At the r2SCAN molecular dynamics level, the recoil ejection of Pd from the surface of Pd(100) without adsorbates (kick along the outward normal to the Pd atom, which has 8 Pd-Pd bonds to the surface and is outermost, 1.21 nm² cell at 0 K, one trajectory after a recoil of 5.426 eV) shows a magnetic moment within the Pd's atomic spheres (at 172.54 fs) of 0.16 μB and a magnetic moment within the Pd's atomic spheres (at 220.54 fs) of 0.14 μB.